When the (110) face of WMo<sub>2</sub>Co<sub>2</sub> in I4mm, tetragonal (8.8 Å film) is calculated with DFT-HSE06, the calculated E<sub>g</sub> is 0.00 eV.
We ran DFT-HSE06 on the (001) face of NbNiAs in Pnma, orthorhombic (7.2 Å film) and found that its calculated E<sub>g</sub> is 0.00 eV.
We ran DFT-PBEsol on the (11-20) surface of CaYPt4In2 in P-6m2 (4.5 Å film) and found that its calculated E<sub>g</sub> is 0.00 eV.
When the (100) face of Ru<sub>5</sub>Rh in C2/m, monoclinic (14.1 Å film) is calculated with TM, the calculated E<sub>g</sub> is 0.00 eV.
When LaF3 in P63/mmc is calculated with r2SCAN+D3(BJ)-ATM+SOC, the calculated E<sub>g</sub> is 6.66 eV. When LaF3 (P-3c1) is measured, the band gap is 10.0 eV (approximate value).
We ran DFT-HSE06 on the (11-20) face of CsPtF<sub>6</sub> in R-3m, rhombohedral (4.0 Å film) and found that its calculated E<sub>g</sub> is 0.00 eV.
We ran PBEsol+DMFT on a (110) thin film of CrMnIrSi (about 8 Å thick, with V for the outermost Cr) and found that its calculated E<sub>g</sub> is 0.00 eV.
When the (11-20) face of CaZnPH in P6<sub>3</sub>mc, hexagonal (9.9 Å film) is calculated with r2SCAN+rVV10, the calculated E<sub>g</sub> is 1.44 eV.
We ran DFT-HSE06 on the (100) face of Fe<sub>5</sub>Sn in C2/m, monoclinic (14.3 Å film) and found that its calculated E<sub>g</sub> is 0.00 eV.
We ran r2SCAN+D3(BJ) on an ultrathin sheet of tetragonal bismuth oxybromide in P4/nmm, tetragonal (2 layers) and found that its calculated E<sub>g</sub> is 2.66 eV. Measurements on bulk BiOBr (P4/nmm) find an optical gap of 2.72 eV (powder, Kubelka-Munk plot, indirect (exponent 1/2), UV-vis diffuse reflectance).
When Hf<sub>2</sub>Ta<sub>2</sub>NbC<sub>5</sub> in I4/mmm, tetragonal is calculated with DFT-PBEsol, the calculated E<sub>g</sub> is 0.00 eV.
When the (311) face of γ′-TiCo<sub>3</sub> (6.4 Å film) is calculated with DFT-r2SCAN (remark: doubtful), the calculated E<sub>g</sub> is 0.00 eV.
We ran HSEsol+SOC on the (110) face of Ti<sub>2</sub>NbRh<sub>3</sub> in P4/mmm, tetragonal (4.1 Å film) and found that its calculated E<sub>g</sub> is 0.00 eV.
When the (010) surface of YWB4 in Pbam (5.8 Å film) is calculated with DFT-PBEsol, the calculated E<sub>g</sub> is 0.00 eV.
We ran DFT-r2SCAN on cesium hexafluoroplatinate(IV) in P-3m1, trigonal and found that its calculated E<sub>g</sub> is 3.12 eV.
When the (110) face of AgIn<sub>8</sub> in I4/mmm, tetragonal (13.9 Å film) is calculated with DFT-PBEsol, the calculated E<sub>g</sub> is 0.00 eV.